Simulation summary

compound; space group; theory; result; lab value
KNiInF6; P312; r2SCAN+U; "density 3.71 g/cm³; energy above competing phases 28 meV/atom"; -
GeAsSe; Pnna; r2SCAN+rVV10; "density 4.88 g/cm³; energy above competing phases -23 meV/atom; cohesive energy 3.48 eV/atom"; density 5.03 g/cm³ (X-ray density, X-ray diffraction)
cubic perovskite strontium ferrate(IV); -; r2SCAN+U; "density 5.57 g/cm³; energy above competing phases -10 meV/atom; states at Fermi level 0.11 per eV per atom"; density 5.488 g/cm³ (perovskite, from unit-cell volume)
HgY2F7; P-1; DFT (PBE); "density 5.61 g/cm³; energy above competing phases 42 meV/atom; cohesive energy 5.16 eV/atom"; -
AlLuLa2O6; C2/m; DFT (r2SCAN); "density 7.50 g/cm³; energy above competing phases 56 meV/atom; cohesive energy 6.93 eV/atom"; -
TiB (titanium monoboride); I41/amd; DFT (r2SCAN); "density 4.61 g/cm³; energy above competing phases 32 meV/atom; cohesive energy 6.30 eV/atom; states at Fermi level 0.43 per eV per atom"; TiB (Pnma): density 4.5 g/cm³, cohesive energy 279 kcal/mol (298 K)
AlLi2NaF6; Pna21; DFT (r2SCAN); "density 2.83 g/cm³; energy above competing phases 28 meV/atom; cohesive energy 4.74 eV/atom"; -
double perovskite MoLa2LiO6; -; r2SCAN+U; "density 6.27 g/cm³; energy above competing phases -4 meV/atom"; -
TaCoBa2O6; C2/m; r2SCAN+U; "density 7.36 g/cm³; energy above competing phases 37 meV/atom"; -
CsCrCl3 (cesium trichlorochromate(II)); Pm-3m; r2SCAN+rVV10; "density 3.86 g/cm³; energy above competing phases -10 meV/atom; cohesive energy 3.58 eV/atom; states at Fermi level 0.18 per eV per atom"; -
MgLiF3; Pna21; DFT (r2SCAN); "density 3.01 g/cm³; cohesive energy 4.72 eV/atom"; -
AlHTe; I212121; DFT (r2SCAN); "density 3.46 g/cm³; cohesive energy 2.93 eV/atom"; -